Sc2O3 in Ia-3, Cl migration by the vacancy mechanism, bixbyite, on O's site, paired with a vacancy of O, charge +3; HSE; 3D migration barrier: 2.05 eV; energy of the highest-lying transition state in which the impurity atom moves: 2.08 eV